Computed values

- Ca$_{2}$N (dicalcium nitride) (R$\bar{3}$m): optB86b-vdW crystallographic density D$_{x}$ 2.24 g/cm³, ΔE vs. competing phases -75 meV per atom, density of states at the Fermi energy 0.31 per eV per atom
- Al$_{2}$PON$_{3}$ (P2$_{1}$/m): DFT-r2SCAN bulk modulus 192 GPa
- PaSn4 (P4/mmm): DFT-PBEsol net magnetization 0.00 μB/atom
- CsLiBe2I3Br3 (P1): r2SCAN+rVV10 mean atomic volume 31.8 A^3/atom
- Sc$_{4}$AsSe$_{4}$ (I4/m): DFT-r2SCAN formation energy per atom -1.81 eV atom⁻¹
- HfTa$_{2}$Nb$_{5}$ (R3m): DFT-r2SCAN mean atomic volume 18.5 A^3/atom
- MgBeS$_{2}$ (I$\bar{4}$2d), temperature: 300: Boltzmann equation in the hybrid HSE06 orientationally averaged κ$_{ph}$ at T = 300 K from the BTE with HSE06 force constants 24.61 W/m-K, smallest principal value of the lattice thermal conductivity tensor at 300 K (HSE06) 21.7 W/m-K, ratio of largest to smallest principal lattice thermal conductivity at 300 K from the phonon Boltzmann equation at the HSE06 level 1.20, HSE06 mean relative line width of the phonon modes at 300 K from the Peierls-Boltzmann equation 0.58 %, coherence (tunnelling) conductivity normalised to total κ$_{L}$ at 300 K (HSE06 + BTE) 1.01 %
- Pt2InBi (P-6m2): r2SCAN+rVV10 bulk modulus 131 GPa